Ba2Bi2O2Te3 (C2/m)
functional: r2SCAN+rVV10
rms displacement of Ba along the a axis at 298 K: 0.109 Å
√⟨u_b²⟩ of Ba at 298 K: 0.104 Å
Ba c-axis RMS displacement at 298 K: 0.109 Å
rms displacement of Bi along the a axis at 298 K: 0.114 Å
√⟨u_b²⟩ of Bi at 298 K: 0.105 Å
Bi c-axis RMS displacement at 298 K: 0.100 Å